Calculated properties

aqueous-phase silicon–germanium bond oxidation of Si(GeH3)3-GeH3 (a model cluster for SiGe) with H2O2 as the oxidant and F⁻ present, 3 further explicit waters, etchant at 1 mol/L, its parts already together, multistep oxidation by ωB97M-V/SMD//B3LYP-D4 (remark: this method missed its lab check; ωB97M-V's barriers for Ge and SiGe are far above those from measured etch rates) -> gas-phase electronic part of the Gibbs energy barrier at 25 °C -22.6 kJ/mol, continuum solvation part of the Gibbs energy barrier at 25 °C 98.9 kJ/mol, zero-point part of the Gibbs energy barrier at 25 °C -9.5 kJ/mol, thermal enthalpy part of the Gibbs energy barrier at 25 °C 2.9 kJ/mol, entropic (-TΔS) part of the Gibbs energy barrier at 25 °C 48.4 kJ/mol
the reaction SiHCl* → SiCl* + H* on Mo/Si-terminated tetragonal MoSi2(110) by optB88-vdW//rev-vdW-DF2 (remark: the same calculation in rev-vdW-DF2 missed its lab check; no saddle was found on the path; the top lies below the separated reactants or products) -> energy of the proposed path's top above the adsorbed reactant 0.04 eV
a-In–Ga–Zn–O with cation ratio In:Ga:Zn = 3:2:1, In atom (with a share of the trapped electrons; neighbours O at 2.18, 2.18, 2.19 and 2.37 Å; nearest metal Ga at 2.68 Å; 1.85 Å from the defect) at an O vacancy holding one H (charge -1; as H on metal; the missing O was bonded to 1 In, 2 Ga and 1 Zn; nearest metals Ga at 1.8 Å, In at 1.9 Å, Ga at 2.3 Å, Zn at 2.3 Å and Ga at 3.5 Å) by HSE06 on r²SCAN geometries (remark: such values missed their lab check, which had only other elements; a learned potential made the glass; metals trap two of the electrons, and in HSE06 such forms are almost never as stable as charge +1) -> quadrupole coupling C_Q of ¹¹⁵In -254 MHz, field-gradient asymmetry η 0.32
bixbyite In2O3 (Ia-3), Co on In's site, charge -1, spin 3/2, on the In site with 6 O at a mean 2.19 Å, about C2 symmetry, nucleus: O with 1 Co at 2.09 Å and 3 In at 2.16 to 2.19 Å, 2.09 Å from the atom with the most spin, mean of 2 alike by HSE06 -> isotropic ¹⁷O hyperfine coupling a -12.7 MHz, axial ¹⁷O hyperfine coupling b (A∥ = a + 2b) -2.06 MHz, quadrupole coupling eQVzz/h of ¹⁷O 1.34 MHz, field-gradient asymmetry η 0.77, net spin on the atom (in its Voronoi cell) 0.038 electrons, net s spin on the atom (in its PAW sphere) 0.004 electrons